First-principles data

NbBC (space group P-6m2, hexagonal) was studied in MS2 (remark: doubtful: it includes the strain energy of another functional's geometry), where its excess enthalpy over a mechanical mixture of P63/mmc NbB₂ and P63/mmc NbC₂ equals -269.2 meV/atom.
Nb4B7C (space group P-6m2) was studied in hybrid DFT (HSE06) (remark: doubtful: the cell and its end members may not have kept one structure), where its excess enthalpy over a mechanical mixture of P63/mmc NbB₂ and P63/mmc NbC₂ equals -2.160 meV/atom.